Simulation summary

Substitutional Pt in cubic diamond (carbon) (charge +1, spin 1/2, about C3v symmetry, nucleus: Pt with 7 C at 1.86 to 2.52 Å, part of the defect, 1.86 Å from the atom with the most spin) was studied in DD-PBE0 on HSE06 geometries (remark: transition-metal guests' couplings missed their lab check; much of the isotropic part may be the PAW potential's error; the orbital term is left out, and may be large), where its isotropic hfcc for ¹⁹⁵Pt equals -98.0 MHz. Pt incorporated on the Al sublattice in wurtzite aluminum nitride (charge -2, spin 1/2, about C1 symmetry, nucleus: Pt with 3 N at 2.06 to 2.18 Å, part of the defect and with the most spin) was studied in DD-PBE0 on HSE06 geometries (remark: transition-metal guests' couplings missed their lab check; much of the isotropic part may be the PAW potential's error; the orbital term is left out, and may be large), where its isotropic hfcc for ¹⁹⁵Pt equals -882 MHz.